DFT results

| Formula | Space group | System | Method | Result |
|---|---|---|---|---|
| Ta4VPd | No. 38 | +3% uniaxial strain along [100], other dimensions held | r2SCAN meta-GGA | mean distance to the nearest neighbour 2.735 Å; shortest distance from Ta to its first shell of neighbours 2.674 Å; longest distance from Ta to its first shell of neighbours 3.351 Å |
| NiPbH6 | No. 166 | +2.4% biaxial strain in the (10-10) plane, other dimensions held | HSE06 hybrid DFT | mean distance to the nearest neighbour 1.631 Å; shortest distance from Ni to its first shell of neighbours 1.491 Å; longest distance from Ni to its first shell of neighbours 1.492 Å |
| RbVBr3 | P63/mmc | +1.5% uniaxial strain along [1-100], other dimensions held | r2SCAN meta-GGA | mean distance to the nearest neighbour 2.863 Å; shortest distance from V to its first shell of neighbours 2.646 Å; longest distance from V to its first shell of neighbours 2.650 Å |
| LaNaSeSO8 | P3m1 | on the lattice of LaAgSeSO8 | r2SCAN meta-GGA | mean distance to the nearest neighbour 1.715 Å; mean distance from the Na site to its 6 nearest neighbours 2.433 Å |
| AuTlCl4 | No. 12 | on the lattice of AuTlBr4 | r²SCAN+rVV10 | mean distance to the nearest neighbour 2.473 Å; mean distance from the Cl site to its first shell of neighbours 2.305 Å |
| Hg3Zn3Se4Te2 | No. 156 | +3% biaxial strain in the (0001) plane, other dimensions held | r2SCAN meta-GGA | mean distance to the nearest neighbour 2.612 Å; shortest distance from Te to its first shell of neighbours 2.680 Å; longest distance from Te to its first shell of neighbours 2.824 Å |
| Y2AuPd3 | No. 99 | +1.5% uniaxial strain along [100], other dimensions held | r2SCAN meta-GGA | mean distance to the nearest neighbour 2.951 Å; shortest distance from Au to its first shell of neighbours 2.976 Å; longest distance from Au to its first shell of neighbours 3.019 Å |
| LiZrPdGa | P-43m | on the lattice of LiZrPdAl | r2SCAN meta-GGA | mean distance to the nearest neighbour 2.720 Å; mean distance from the Ga site to its 8 nearest neighbours 2.756 Å |
| WV4 | No. 87 | on the lattice of WCr4 | r2SCAN meta-GGA | mean distance to the nearest neighbour 2.497 Å; mean distance from the V site to its 14 nearest neighbours 2.682 Å |
| Mg8SeTe7 | No. 42 | +1.5% biaxial strain in the (100) plane, other dimensions held | HSE06 hybrid DFT | mean distance to the nearest neighbour 2.754 Å; shortest distance from Se to its first shell of neighbours 2.636 Å; longest distance from Se to its first shell of neighbours 2.638 Å |
| Pd5Cu3 | No. 107 | on the lattice of Ag5Cu3 | r2SCAN meta-GGA | mean distance to the nearest neighbour 2.686 Å; mean distance from the Pd site to its 12 nearest neighbours 2.807 Å |
| Y2PdMn3In4 | No. 115 | - | r2SCAN meta-GGA | mean distance to the nearest neighbour 2.792 Å; lattice constant a 4.289 Å; lattice constant c 12.07 Å; mean distance from the In site to its first shell of neighbours 2.731 Å |
| Zr4AlCN4 | Imm2 | on the lattice of Zr4CrCN4 | DFT (PBEsol) | mean distance to the nearest neighbour 2.208 Å; mean distance from the Al site to its 6 nearest neighbours 2.191 Å |
| Cd2Sn2Se3Te | Amm2 | on the lattice of Pb2Sn2Se3Te | r²SCAN+rVV10 | mean distance to the nearest neighbour 2.740 Å; mean distance from the Cd site to its 5 nearest neighbours 3.017 Å |
| Lu3NiAl3Ge2 | No. 189 | on the lattice of Y3NiAl3Ge2 | DFT (PBEsol) | mean distance to the nearest neighbour 2.683 Å; mean distance from the Lu site to its 11 nearest neighbours 3.069 Å |
| Zr2SiC | No. 194 | on the lattice of Zr2GaC | r2SCAN meta-GGA | mean distance to the nearest neighbour 2.483 Å; mean distance from the Si site to its 12 nearest neighbours 3.137 Å |